Crystal & Case & Method & Remark & Trap charge state in equilibrium with EF at Ev of 4H-SiC [e] & Stable charge q for a Fermi energy at the 4H-SiC conduction-band edge [e] \\
\hline
interstitial carbon near the 4H-SiC(1-100)/SiO2 interface & 1.1 Å into amorphous SiO2 from interface 1, bonded to 1 C + 1 O at charge +2 and to 1 O at charge -2 & DFT (r2SCAN) & one site in one model; shallow levels aren't counted; includes a wider rearrangement of the stack; its rebonding leaves an atom further out short of a bond & 1 & -1 \\